Calculated properties

Within r2SCAN+rVV10, Pca2₁ Hf<sub>0.5</sub>Zr<sub>0.5</sub>O<sub>2</sub> with 12.5% C on the cation sites (stress-free, one quasi-random Hf14Zr14C4O64 cell, single domain, axis 1 the long one and 3 along the polarization as counted from fluorite) (remark: not checked against measurements) is found to have a C<sub>11</sub> of 289 GPa, a C<sub>22</sub> of 302 GPa, a C<sub>33</sub> of 323 GPa, a C<sub>23</sub> of 107 GPa, a C<sub>13</sub> of 100 GPa and a C<sub>12</sub> of 115 GPa.
Within r2SCAN+rVV10, ZrO<sub>2</sub> (polar orthorhombic Pca2₁) doped with Y on 6.25% of the cation sublattice and charge-balanced by vacancies on 1.56% of O sites ((001) film at +3% biaxial strain, one quasi-random Zr30Y2O63 cell, single domain, axis 1 the long one and 3 along the polarization as counted from fluorite) (remark: not checked against measurements) is found to have a C<sub>11</sub> of 154 GPa, a C<sub>22</sub> of 322 GPa, a C<sub>33</sub> of 317 GPa, a C<sub>23</sub> of 96 GPa, a C<sub>13</sub> of 47 GPa and a C<sub>12</sub> of 27 GPa.
polar orthorhombic (Pca21) ZrO2 with Ga on 3.12% of the cation sites and Ta on 3.12% of the cation sites (stress-free, one quasi-random Zr30GaTaO64 cell, single domain, axis 1 the long one and 3 along the polarization as counted from fluorite) was studied in r2SCAN+rVV10 (remark: not checked against measurements), where its C<sub>11</sub> equals 350 GPa, its C<sub>22</sub> equals 378 GPa, its C<sub>33</sub> equals 376 GPa, its C<sub>23</sub> equals 123 GPa, its C<sub>13</sub> equals 101 GPa and its C<sub>12</sub> equals 132 GPa.
Within r2SCAN, ZrO<sub>2</sub>:(Sr,Ta) in the polar Pca2₁ phase, on 3.12% and 6.25% of cation sites respectively (stress-free, one quasi-random Zr29Ta2SrO64 cell, single domain, axis 1 the long one and 3 along the polarization as counted from fluorite) (remark: not checked against measurements) is found to have a C<sub>11</sub> of 332 GPa, a C<sub>22</sub> of 373 GPa, a C<sub>33</sub> of 363 GPa, a C<sub>23</sub> of 123 GPa, a C<sub>13</sub> of 97 GPa and a C<sub>12</sub> of 129 GPa.
Within r2SCAN+rVV10, wurtzite Al0.67Sc0.33N with Zn on 18.8% of the cation sites and compensating vacancies on 6.25% of the N sites (stress-free, one quasi-random Al23Sc16Zn9N45 cell, single domain) (remark: not checked against measurements) is found to have a C<sub>11</sub> of 248 GPa, a C<sub>12</sub> of 136 GPa, a C<sub>13</sub> of 113 GPa, a C<sub>33</sub> of 159 GPa and a C<sub>44</sub> of 83 GPa.
Within r2SCAN+rVV10, HfO<sub>2</sub> (polar orthorhombic Pca2₁) doped with Ca on 6.25% of the cation sublattice and charge-balanced by vacancies on 3.12% of O sites (stress-free, one quasi-random Hf30Ca2O62 cell, single domain, axis 1 the long one and 3 along the polarization as counted from fluorite) (remark: not checked against measurements) is found to have a C<sub>11</sub> of 373 GPa, a C<sub>22</sub> of 379 GPa, a C<sub>33</sub> of 384 GPa, a C<sub>23</sub> of 128 GPa, a C<sub>13</sub> of 118 GPa and a C<sub>12</sub> of 148 GPa.
wurtzite Al<sub>0.75</sub>Sc<sub>0.25</sub>N co-doped with Be on 8.33% of cation sites and O on 8.33% of anion sites (stress-free, one quasi-random Al32Sc12Be4N44O4 cell, single domain) was studied in PBEsol (remark: not checked against measurements), where its C<sub>11</sub> equals 277 GPa, its C<sub>12</sub> equals 125 GPa, its C<sub>13</sub> equals 113 GPa, its C<sub>33</sub> equals 206 GPa and its C<sub>44</sub> equals 94 GPa.
Within PBEsol, wurtzite AlN co-doped with 25% Mg and 25% Hf on the cation sublattice, with the dopants restricted to every other basal plane (stress-free, Al24Mg12Hf12N48 cell, single domain) (remark: not checked against measurements) is found to have a C<sub>11</sub> of 260 GPa, a C<sub>12</sub> of 118 GPa, a C<sub>13</sub> of 117 GPa, a C<sub>33</sub> of 178 GPa and a C<sub>44</sub> of 73 GPa.
wurtzite-type ZnO with magnesium substituted on 25% of the cation sites (stress-free, one quasi-random Zn36Mg12O48 cell, single domain) was studied in PBEsol (remark: not checked against measurements), where its C<sub>11</sub> equals 198 GPa, its C<sub>12</sub> equals 117 GPa, its C<sub>13</sub> equals 104 GPa, its C<sub>33</sub> equals 197 GPa and its C<sub>44</sub> equals 39 GPa.
wurtzite-type ZnO with magnesium substituted on 16.7% of the cation sites ((0001) film at +3% biaxial strain, one quasi-random Zn40Mg8O48 cell, single domain) was studied in r2SCAN+rVV10 (remark: not checked against measurements), where its C<sub>11</sub> equals 199 GPa, its C<sub>12</sub> equals 115 GPa, its C<sub>13</sub> equals 107 GPa, its C<sub>33</sub> equals 139 GPa and its C<sub>44</sub> equals 48 GPa.
Within HSE06, polar orthorhombic (Pca21) Hf0.5Zr0.5O2 with Cd on 3.12% of the cation sites and compensating vacancies on 1.56% of the O sites (stress-free, one quasi-random Zr16Hf15CdO63 cell, single domain, axis 1 the long one and 3 along the polarization as counted from fluorite) (remark: not checked against measurements) is found to have a C<sub>11</sub> of 354 GPa, a C<sub>22</sub> of 395 GPa, a C<sub>33</sub> of 396 GPa, a C<sub>23</sub> of 131 GPa, a C<sub>13</sub> of 107 GPa and a C<sub>12</sub> of 138 GPa.
Within LDA, Gd–Sc co-doped polar o-phase Hf<sub>0.5</sub>Zr<sub>0.5</sub>O<sub>2</sub> (Pca2_1) with Gd on 3.12% and Sc on 3.12% of cation sites, compensated by vacancies on 1.56% of O sites (stress-free, one quasi-random Hf15Zr15GdScO63 cell, single domain, axis 1 the long one and 3 along the polarization as counted from fluorite) (remark: not checked against measurements) is found to have a C<sub>11</sub> of 397 GPa, a C<sub>22</sub> of 393 GPa, a C<sub>33</sub> of 385 GPa, a C<sub>23</sub> of 133 GPa, a C<sub>13</sub> of 134 GPa and a C<sub>12</sub> of 166 GPa.
Within LDA, polar orthorhombic (Pca21) Hf0.5Zr0.5O2 with Sr on 3.12% of the cation sites and compensating vacancies on 1.56% of the O sites ((001) film at -2% biaxial strain, one quasi-random Zr16Hf15SrO63 cell, single domain, axis 1 the long one and 3 along the polarization as counted from fluorite) (remark: not checked against measurements) is found to have a C<sub>11</sub> of 445 GPa, a C<sub>22</sub> of 380 GPa, a C<sub>33</sub> of 403 GPa, a C<sub>23</sub> of 144 GPa, a C<sub>13</sub> of 153 GPa and a C<sub>12</sub> of 203 GPa.
w-AlN with 6.25% Hf and 2.08% compensating vacancies on the cation sublattice ((0001) film at -2% biaxial strain, one quasi-random Al44Hf3N48 cell, single domain) was studied in PBEsol (remark: not checked against measurements), where its C<sub>11</sub> equals 372 GPa, its C<sub>12</sub> equals 161 GPa, its C<sub>13</sub> equals 112 GPa, its C<sub>33</sub> equals 355 GPa and its C<sub>44</sub> equals 91 GPa.
wurtzite AlN with Ca on 8.33% of the cation sites and Ta on 4.17% of the cation sites (stress-free, one quasi-random Al42Ca4Ta2N48 cell, single domain) was studied in r2SCAN+rVV10 (remark: not checked against measurements), where its C<sub>11</sub> equals 341 GPa, its C<sub>12</sub> equals 136 GPa, its C<sub>13</sub> equals 117 GPa, its C<sub>33</sub> equals 302 GPa and its C<sub>44</sub> equals 104 GPa.
wurtzite GaN with Mg on 25% of the cation sites and Si on 25% of the cation sites (stress-free, one quasi-random Ga24Mg12Si12N48 cell, single domain) was studied in HSE06 (remark: not checked against measurements), where its C<sub>11</sub> equals 336 GPa, its C<sub>12</sub> equals 126 GPa, its C<sub>13</sub> equals 100 GPa, its C<sub>33</sub> equals 347 GPa and its C<sub>44</sub> equals 99 GPa.
Al–Ge co-doped polar o-phase ZrO<sub>2</sub> (Pca2_1) with Al on 6.25% and Ge on 3.12% of cation sites, compensated by vacancies on 1.56% of O sites (stress-free, one quasi-random Zr29Al2GeO63 cell, single domain, axis 1 the long one and 3 along the polarization as counted from fluorite) was studied in PBEsol (remark: not checked against measurements; the polar phase is strongly distorted), where its C<sub>11</sub> equals 290 GPa, its C<sub>22</sub> equals 369 GPa, its C<sub>33</sub> equals 380 GPa, its C<sub>23</sub> equals 132 GPa, its C<sub>13</sub> equals 96 GPa and its C<sub>12</sub> equals 120 GPa.
Within r2SCAN+rVV10, Hf<sub>0.5</sub>Zr<sub>0.5</sub>O<sub>2</sub> (polar orthorhombic Pca2₁) doped with Ca on 9.38% of the cation sublattice and charge-balanced by vacancies on 4.69% of O sites (stress-free, one quasi-random Zr15Hf14Ca3O61 cell, single domain, axis 1 the long one and 3 along the polarization as counted from fluorite) (remark: not checked against measurements; a more distorted form of the stress-free polar phase is lower) is found to have a C<sub>11</sub> of 298 GPa, a C<sub>22</sub> of 344 GPa, a C<sub>33</sub> of 374 GPa, a C<sub>23</sub> of 128 GPa, a C<sub>13</sub> of 113 GPa and a C<sub>12</sub> of 151 GPa.
lanthanum-doped wurtzite AlN (8.33% of cation sites) with dopants filling consecutive basal planes in turn (stress-free, Al44La4N48 cell, single domain) was studied in PBEsol (remark: not checked against measurements), where its C<sub>11</sub> equals 315 GPa, its C<sub>12</sub> equals 126 GPa, its C<sub>13</sub> equals 107 GPa, its C<sub>33</sub> equals 300 GPa and its C<sub>44</sub> equals 77 GPa.
Within LDA, wurtzite-type ZnO with magnesium substituted on 66.7% of the cation sites ((0001) film at -1% biaxial strain, one quasi-random Mg32Zn16O48 cell, single domain) (remark: not checked against measurements) is found to have a C<sub>11</sub> of 212 GPa, a C<sub>12</sub> of 123 GPa, a C<sub>13</sub> of 109 GPa, a C<sub>33</sub> of 193 GPa and a C<sub>44</sub> of 46 GPa.
polar orthorhombic ZrO<sub>2</sub> (space group Pca2₁) ((101) film at +2% biaxial strain, single domain, axis 1 the long one and 3 along the polarization as counted from fluorite) was studied in r2SCAN (remark: not checked against measurements), where its C<sub>11</sub> equals 276 GPa, its C<sub>22</sub> equals 379 GPa, its C<sub>33</sub> equals 371 GPa, its C<sub>23</sub> equals 113 GPa, its C<sub>13</sub> equals 73 GPa and its C<sub>12</sub> equals 86 GPa.
Within r2SCAN+rVV10, polar orthorhombic HfO<sub>2</sub> (space group Pca2₁) ((101) film at +2% biaxial strain, single domain, axis 1 the long one and 3 along the polarization as counted from fluorite) (remark: not checked against measurements) is found to have a C<sub>11</sub> of 343 GPa, a C<sub>22</sub> of 413 GPa, a C<sub>33</sub> of 396 GPa, a C<sub>23</sub> of 121 GPa, a C<sub>13</sub> of 93 GPa and a C<sub>12</sub> of 116 GPa.
Al–Ge co-doped polar o-phase Hf<sub>0.5</sub>Zr<sub>0.5</sub>O<sub>2</sub> (Pca2_1) with Al on 6.25% and Ge on 3.12% of cation sites, compensated by vacancies on 1.56% of O sites (stress-free, one quasi-random Zr15Hf14Al2GeO63 cell, single domain, axis 1 the long one and 3 along the polarization as counted from fluorite) was studied in HSE06 (remark: not checked against measurements; the polar phase is strongly distorted), where its C<sub>11</sub> equals 267 GPa, its C<sub>22</sub> equals 393 GPa, its C<sub>33</sub> equals 397 GPa, its C<sub>23</sub> equals 133 GPa, its C<sub>13</sub> equals 74 GPa and its C<sub>12</sub> equals 111 GPa.
ZrO<sub>2</sub> (polar orthorhombic Pca2₁) doped with Sr on 6.25% of the cation sublattice and charge-balanced by vacancies on 3.12% of O sites ((001) film at +2% biaxial strain, one quasi-random Zr30Sr2O62 cell, single domain, axis 1 the long one and 3 along the polarization as counted from fluorite) was studied in r2SCAN+rVV10 (remark: not checked against measurements), where its C<sub>11</sub> equals 236 GPa, its C<sub>22</sub> equals 313 GPa, its C<sub>33</sub> equals 312 GPa, its C<sub>23</sub> equals 95 GPa, its C<sub>13</sub> equals 73 GPa and its C<sub>12</sub> equals 70 GPa.
wurtzite AlN co-doped with Zn on 4.17% of cation sites and O on 4.17% of anion sites (stress-free, one quasi-random Al46Zn2N46O2 cell, single domain) was studied in PBEsol (remark: not checked against measurements), where its C<sub>11</sub> equals 365 GPa, its C<sub>12</sub> equals 133 GPa, its C<sub>13</sub> equals 106 GPa, its C<sub>33</sub> equals 348 GPa and its C<sub>44</sub> equals 106 GPa.
Within HSE06, wurtzite-type AlN with gallium substituted on 4.17% and yttrium on 4.17% of the cation sites (stress-free, one quasi-random Al44Ga2Y2N48 cell, single domain) (remark: not checked against measurements) is found to have a C<sub>11</sub> of 377 GPa, a C<sub>12</sub> of 141 GPa, a C<sub>13</sub> of 114 GPa, a C<sub>33</sub> of 354 GPa and a C<sub>44</sub> of 113 GPa.
wurtzite Ga0.75Sc0.25N with Lu on 2.08% of the cation sites (stress-free, one quasi-random Ga35Sc12LuN48 cell, single domain) was studied in HSE06 (remark: not checked against measurements), where its C<sub>11</sub> equals 301 GPa, its C<sub>12</sub> equals 137 GPa, its C<sub>13</sub> equals 118 GPa, its C<sub>33</sub> equals 264 GPa and its C<sub>44</sub> equals 83 GPa.
N-doped Pca2₁ ZrO<sub>2</sub> with N substituting on 3.12% of the anion sublattice and compensating O vacancies on 1.56% of O sites ((001) film at 0% biaxial strain, Zr32O61N2 cell, single domain, axis 1 the long one and 3 along the polarization as counted from fluorite) was studied in PBEsol (remark: not checked against measurements), where its C<sub>11</sub> equals 365 GPa, its C<sub>22</sub> equals 373 GPa, its C<sub>33</sub> equals 375 GPa, its C<sub>23</sub> equals 130 GPa, its C<sub>13</sub> equals 116 GPa and its C<sub>12</sub> equals 148 GPa.
Within LDA, wurtzite GaN doped with Zn on 18.8% of cation sites and charge-compensated by vacancies on 6.25% of the N sites (stress-free, one quasi-random Ga39Zn9N45 cell, single domain) (remark: not checked against measurements; the gap is narrow, which makes responses unsure) is found to have a C<sub>11</sub> of 292 GPa, a C<sub>12</sub> of 118 GPa, a C<sub>13</sub> of 93 GPa, a C<sub>33</sub> of 321 GPa and a C<sub>44</sub> of 73 GPa.
Within r2SCAN+rVV10, wurtzite GaN with Li on 12.5% of the cation sites and Zr on 25% of the cation sites (stress-free, one quasi-random Ga30Zr12Li6N48 cell, single domain) (remark: not checked against measurements) is found to have a C<sub>11</sub> of 251 GPa, a C<sub>12</sub> of 122 GPa, a C<sub>13</sub> of 106 GPa, a C<sub>33</sub> of 173 GPa and a C<sub>44</sub> of 74 GPa.
wurtzite AlN with Gd on 33.3% of the cation sites ((0001) film at -2% biaxial strain, one quasi-random Al32Gd16N48 cell, single domain) was studied in PBEsol (remark: not checked against measurements), where its C<sub>11</sub> equals 237 GPa, its C<sub>12</sub> equals 129 GPa, its C<sub>13</sub> equals 124 GPa, its C<sub>33</sub> equals 250 GPa and its C<sub>44</sub> equals 50 GPa.
Within r2SCAN+rVV10, wurtzite-type Al<sub>0.75</sub>Sc<sub>0.25</sub>N with calcium substituted on 8.33% and zirconium on 8.33% of the cation sites (stress-free, one quasi-random Al28Sc12Zr4Ca4N48 cell, single domain) (remark: not checked against measurements) is found to have a C<sub>11</sub> of 272 GPa, a C<sub>12</sub> of 147 GPa, a C<sub>13</sub> of 130 GPa, a C<sub>33</sub> of 190 GPa and a C<sub>44</sub> of 93 GPa.